1. amorphous SiO2 functionalized with Si-CH3 at 4.1 groups per nm², etch step (*O)3Si(CH3) + HF(g) + H2O(g) → (*O)2SiF(CH3) + *OH + H2O(g) (HF breaking the Si-O back bond, with H2O as the proton's relay), at the Si atom initially coordinated to three O at 1.62, 1.64 and 1.67 Å and one C at 1.85 Å, breaking the 1.62 Å bond, 1.45 nm² supercell: rev-vdW-DF2//r2SCAN+rVV10 (remark: not checked against measurements; one patch of a glass that a learned potential made; one site of one small amorphous model) co-adsorption energy of the two reactant molecules (negative if bound) -1.05 eV, reaction energy from separated reactants to separated products at the most favorable site found -2.04 eV